Calculated properties

[PBEsol] La2CdO4 (Cmce, no. 64), at the lattice parameters of La2CuO4: avg. NN distance r_NN = 2.137 Å, average distance from the Cd site to its 4 nearest neighbors = 2.034 Å
[r2SCAN] IrPtRh4Ni2Al8 (Imm2, no. 44), under uniaxial strain of -4.5% in the [001] direction, other dimensions fixed: avg. NN distance r_NN = 2.484 Å, minimum distance from Ir to its nearest neighbors = 2.467 Å, longest Ir bond length in the first coordination shell = 2.927 Å
[PBEsol] TaNi7 (Fm-3m, no. 225), at the lattice parameters of CrNi7: avg. NN distance r_NN = 2.463 Å, average distance from the Ta site to its 12 nearest neighbors = 2.463 Å
[r2SCAN] TiNi3Si2 (C2/m, no. 12), at the lattice parameters of ZrNi3Si2: avg. NN distance r_NN = 2.320 Å, mean first-shell distance at the Ti site = 2.931 Å
[r2SCAN] H-type La2Si2O7 (P-1), +1.5% uniaxial strain along [010], other dimensions held: avg. NN distance r_NN = 1.767 Å, minimum distance from Si to its nearest neighbors = 1.601 Å, longest Si bond length in the first coordination shell = 1.672 Å
[rev-vdW-DF2] Fe4STe3 (P4mm, no. 99), +4.5% biaxial strain in (001), no Poisson relaxation: avg. NN distance r_NN = 2.420 Å, minimum distance from Te to its nearest neighbors = 2.493 Å, longest Te bond length in the first coordination shell = 2.592 Å
[r2SCAN] W6PtAl (P4/mmm, no. 123), at the lattice parameters of W6PtNi: avg. NN distance r_NN = 2.768 Å, average distance from the Al site to its 12 nearest neighbors = 2.771 Å
[r2SCAN+rVV10] W3Se2Te4 (P-6m2, no. 187), at the lattice parameters of V3Se2Te4: avg. NN distance r_NN = 2.672 Å, average distance from the W site to its 6 nearest neighbors = 2.672 Å